First-principles data

compound	case	method	remark	result
In dangling bond (backed by two P and one O) with Si in place of the In near the interface of Al2O3 on In-terminated InP(001)	0.3 Å inside InP from interface 2, where its bottom cation-terminated (001) surface meets Al2O3	HISS	one site in one model; the defect moves or rebonds away from this site; the same calculation in HSE06 missed its lab check	thermodynamic charge transition level ε(+2/+1) referenced to the InP valence band maximum 1.15 eV
V_P near the interface of a HfO2 layer on the In-terminated InP(001) surface	4.9 Å into the InP from interface 2, the lower cation-terminated (001) face of InP against HfO2, at a site bonded to 4 In	DFT-HSE06	one site in one model; a metastable level; this method missed its lab check	thermodynamic charge transition level ε(+1/0) referenced to the InP valence band maximum 1.05 eV; (+1/0) charge transition level below the CBM of InP 0.27 eV; (+1/0) charge transition level above the a-HfO2 VBM 2.58 eV; EC − Et (+1/0, a-HfO2) 2.98 eV; thermodynamic charge transition level ε(0/-1) referenced to the InP valence band maximum 0.72 eV; (0/-1) charge transition level below the CBM of InP 0.60 eV